Calculated properties

## Nb2AsPO10 [P-4m2]
PBE results
remark: doubtful: the cell and its end members may not have kept one structure
mixing energy relative to NbPO5 and NbAsO5 in the P4/nmm structure: 14.45 meV atom⁻¹